DFT results

r2SCAN+U run on Sr2PbNiO5 (Cmc21, no. 36) finished: m*h,∥c = 1.8 m₀, m*h,a = 4.3 m₀, mh* (∥ b) = 31 m₀